Calculated properties

| compound | space group | method | energy of formation [eV per atom] |
|---|---|---|---|
| ZnCd3S4 | P3m1, No. 156 | MACE-MPA-0 (machine-learned potential) | -0.67 |